Calculated properties

Calculations on Li2Ca2Ge5O13 (P-1) with Boltzmann equation in r2SCAN yield an off-diagonal share of the lattice thermal conductivity at 300 K from r2SCAN Boltzmann transport of 51.00 %, a lattice thermal conductivity anisotropy ratio κ_max/κ_min at 300 K (BTE, r2SCAN) of 1.55, a 300 K lattice thermal conductivity (LTC) in the lowest-κ direction from r2SCAN Boltzmann transport calculations of 1.10 W/m·K, a mean phonon Γ/ω at 300 K (r2SCAN BTE) of 5.80 % and a directionally averaged lattice contribution to the thermal conductivity at 300 K (DFT, r2SCAN) of 1.4 W/m·K.
With Boltzmann equation in r2SCAN+rVV10, we obtain for monoclinic As₃SbSn₂Zn₂ (C2, #5) an off-diagonal share of the lattice thermal conductivity at 300 K from r2SCAN Boltzmann transport of 0.82 %, a lattice thermal conductivity anisotropy ratio κ_max/κ_min at 300 K (BTE, r2SCAN) of 1.08, a 300 K lattice thermal conductivity (LTC) in the lowest-κ direction from r2SCAN Boltzmann transport calculations of 12.41 W/m·K, a mean fractional phonon linewidth ⟨Γ/ω⟩ at T = 300 K from vdW-corrected r²SCAN of 1.0 % and a BTE-calculated mean phonon thermal conductivity κph at 300 K using the r²SCAN functional of 13.02 W/m·K.
With Boltzmann equation in r2SCAN+rVV10, we obtain for WTeS (P-3m1) an off-diagonal share of the lattice thermal conductivity at 300 K from r2SCAN Boltzmann transport of 0.08 %, a lattice thermal conductivity anisotropy ratio κ_max/κ_min at 300 K (BTE, r2SCAN) of 44.96, a 300 K lattice thermal conductivity (LTC) in the lowest-κ direction from r2SCAN Boltzmann transport calculations of 0.93 W/m·K, a mean phonon Γ/ω at 300 K (r2SCAN BTE) of 0.24 % and a BTE-calculated mean phonon thermal conductivity κph at 300 K using the r²SCAN functional of 28.19 W/m·K.
Calculations on SrGa2P2 (R-3m) with Boltzmann equation in r2SCAN yield an off-diagonal share of the lattice thermal conductivity at 300 K from r2SCAN Boltzmann transport of 0.98 %, a lattice thermal conductivity anisotropy ratio κ_max/κ_min at 300 K (BTE, r2SCAN) of 1.18, a 300 K lattice thermal conductivity (LTC) in the lowest-κ direction from r2SCAN Boltzmann transport calculations of 9.88 W/m·K, a mean phonon Γ/ω at 300 K (r2SCAN BTE) of 1.06 % and a directionally averaged lattice contribution to the thermal conductivity at 300 K (DFT, r2SCAN) of 11.0 W/m·K.